[HSE06 ΔSCF on r²SCAN+rVV10 geometries] non-crystalline SiO2 carrying 4.1 OH per nm² of surface, Sn atom (in C8H25N4Sn; bonded to 4 N, and to O of the surface) of reacted Sn(NMe2)4 (turned into C8H25N4Sn (with H from the slab, on O)), coverage 0.69 per nm² (remark: its lab check passed, but had no case like this; one small patch, and a learned potential made the glass; the surface is metastable, as it has a lower form; its calibration, in a metal, may not carry over; other products may be lower): core-level Sn 3d5/2 binding energy (from the vacuum level of the adsorbate-free surface, calibrated to one measured line) = 492.26 eV
[r²SCAN-D4/SMD//B3LYP-D4] H3PO4-assisted hydrolysis of the Si–N bond in SiH(NH2)2-NHSiH3 (a cluster model of H-rich nitride or polysilazane) in aqueous solution, 3 further explicit waters, etchant at 1 mol/L, associative path (remark: this method missed its lab check; the change with temperature is unreliable; probably overstates the barrier, as another protonated group would leave first; ωB97M-V's Si-N barriers are far below those from measured etch rates): log10 of the Eyring rate per bond in s⁻¹ (80 °C, 1 mol/L of etchant) = 4.0, log10 of the Eyring rate per bond in s⁻¹ (160 °C, 1 mol/L of etchant) = 5.6
[HSE06 on r²SCAN geometries] a-In–Ga–Zn–O with cation ratio In:Ga:Zn = 10:1:1, In atom (bonded to 5 O at 2.03 to 2.19 Å), defect-free, quenched sample 2 (remark: such values missed their lab check, which had only other elements; a learned potential made the glass): quadrupole coupling C_Q of ¹¹⁵In = 391 MHz
[r²SCAN] amorphous InGaZnO4 cooled from the melt at 270 K/ps, In atom (bonded to 6 O; 3.97 Å from the defect) at an O vacancy (charge 0; the missing O was bonded to 1 In, 1 Ga and 2 Zn; nearest metals Zn at 1.7 Å, Zn at 1.7 Å, Ga at 1.7 Å, In at 2.4 Å and In at 3.4 Å) (remark: such values missed their lab check, which had only other elements; a learned potential made the glass; includes a lasting rearrangement of the glass): quadrupole coupling C_Q of ¹¹⁵In = -145 MHz, field-gradient asymmetry η = 0.56
[RPBE] Ru, Sc_Ru (remark: the same calculation in PBEsol missed its lab check): lowest principal value of the elastic dipole (positive if it expands the crystal) = 8.3 eV, middle principal value of the elastic dipole (positive if it expands the crystal) = 8.3 eV, highest principal value of the elastic dipole (positive if it expands the crystal) = 12.9 eV
[r²SCAN molecular dynamics] HfO2, recoiling O atom, monoclinic baddeleyite structure, axes a < b < c, β = 99°, bonded to 4 Hf, 192-atom cell at 0 K, kicked about 3° off [001], 50° from pointing at a bonded neighbour, on a line that passes 0.2 Å from the O atom 2.6 Å ahead, one trajectory after a recoil of 20.6 eV (remark: may be off, as a trajectory didn't conserve energy well): distance of the struck atom from its site (at 2.88 fs) = 0.45 Å, distance of the struck atom from its site (at 3.62 fs) = 0.56 Å, distance of the struck atom from its site (at 5.98 fs) = 0.89 Å, distance of the struck atom from its site (at 8.74 fs) = 1.22 Å, distance of the struck atom from its site (at 12.18 fs) = 1.53 Å, distance of the struck atom from its site (at 19.37 fs) = 2.02 Å
[ωB97M-V/SMD//B3LYP-D4 with no outer waters] aqueous conversion of [Ni(C7H5N2)(H2O)5]⁺ (octahedral, triplet, ligand bound by 1 ring N) to [Ni(C7H6N2)(OH)(H2O)4]⁺ (octahedral, triplet, ligand bound by 1 ring N, protonated at ring N), balanced by liquid water; ligand, in any protonation state: benzimidazole (remark: not checked against measurements): standard Gibbs energy change at 25 °C = 8.1 kJ/mol
[PBEsol] tetragonal (P42/nmc) ZrO2 with Gd on 12.5% of the cation sites and Ta on 12.5% of the cation sites, stress-free, one quasi-random Zr24Gd4Ta4O64 cell (remark: not checked against measurements): mean optical permittivity = 5.50